First-principles data

α-cristobalite SiO2(101) with 4.9 single silanols per nm², band of the skeletal bend at CH bonded to two C and Ru (mixed with the antisymmetric Ru-C stretch of CH bonded to two C and Ru; the lower in wavenumber of 2 such; 2 modes per cell) at the reacting site before the step O-Ru(C5H5)* + H2O + H2O → O-Ru(OH)* + CpH + H2O (earlier: RuCp2 binds at O-H and loses Cp as CpH), 1.6 nm² cell by r²SCAN+rVV10 (remark: not checked against measurements) → out-of-plane IR intensity per cell 1.7 km/mol